Computed values

HSE06 gives scheelite-type SrZnF4(0 0 1) surface (film 11.6 angstroms in thickness) a calculated band gap of 7.22 eV.
PBEsol gives a (11-20)-oriented slab of GdCuO2 (film thickness ~7 Å, plane indexed on the ordered lattice, La replacing the outermost Gd atoms) a calculated band gap of 1.94 eV.
HSE06 gives Cu2HgIn2S5(0 1 0) surface (Cm) (film 7.9 angstroms in thickness) a calculated band gap of 1.50 eV.
MS1 gives HfNi2As2(11-20) surface (P-3m1) (film 7.9 angstroms in thickness) a calculated band gap of 0.00 eV.
HSE12s+SOC gives a nanosheet of CoI3 (R-3) (3-layer) a calculated band gap of 1.46 eV.
r²SCAN gives Mo10B4AsP (I422) a calculated band gap of 0.00 eV.
r²SCAN predicts that ordered Pd3Al0.5In0.5 (Fm-3m) has a calculated band gap of 0.00 eV.
r²SCAN predicts that Fe3Co2Pt4 (C2/m) has a calculated band gap of 0.00 eV.